Calculated properties

DFT (r2SCAN) run on Ag7Pb3 (space group C2/m) finished: mean distance from the Pb site to its 12 nearest neighbours = 3.108 Å